Calculated properties

vdW-DF2 gives In2GaTe3 (P-3m1) (+1% biaxial strain in the (0001) plane) an electronic DOS in a window of about ±0.2 eV centered on the Fermi energy of 0.495 states/eV per atom and a mean biaxial stress (tension positive) of 0.475 GPa.
DFT-PBEsol predicts that barium strontium nickel silicide (BaSrNi2Si2) (P4mm) has an electronic DOS in a window of about ±0.2 eV centered on the Fermi energy of 0.672 states/eV per atom, an arithmetic mean of the Voigt and Reuss shear moduli of 18.51 GPa, a Hill-averaged Young's modulus of 45.03 GPa, a second-order elastic constant C11 of 91.55 GPa, a second-order elastic constant C12 of 0.64 GPa and a second-order elastic constant C13 of 14.46 GPa.